formula & symmetry & case & method & remark & result \\
\hline
HfSbTi & I4mm, tetragonal & - & MACE-MPA-0 (machine-learned potential) & - & volume 19.7 Å³ per atom \\
Ni4Sn5Ge3 & P-43m & +0.8% uniaxial strain along [001] & PBEsol+DMFT & - & largest lasting moment of a d shell in the paramagnet 0.042 μB; largest instantaneous moment of a d shell 0.955 μB; mass enhancement of the quasiparticles 1.133 \\
As$_4$In$_5$P & I$\bar{4}$, tetragonal & - & GFN1-xTB (tight binding) & - & lowest optical phonon at the zone centre (negative if imaginary) 39.95 cm⁻¹ \\
I$_4$K$_3$Rb & Cmmm, orthorhombic & - & GGA-PBEsol & - & lowest optical phonon at the zone centre (negative if imaginary) 26.76 cm⁻¹; mean electronic relative permittivity 2.930; long-wavelength refractive index (mean over directions) 1.712 \\
monoclinic Cu2GeS3 & Cc & -1.5% biaxial strain in the (001) plane & PET-OMat-S (machine-learned potential) & without LO-TO splitting & highest zone-center phonon frequency 385 cm⁻¹ \\
GeSSb$_4$Te$_6$ & P$\bar{3}$m1, trigonal & - & r²SCAN+rVV10 & - & volume 30.5 Å³ per atom \\
Al$_4$S$_2$SeTe & R3m, rhombohedral & at 1 GPa & vdW-DF3-opt2 & - & volume 24.0 Å³ per atom \\
CuRuZnZr & Pmmm, orthorhombic & - & SG4 & - & density of states within about 0.2 eV of the Fermi level 0.682 states/eV per atom; mean Fermi velocity 3.760 10⁵ m/s \\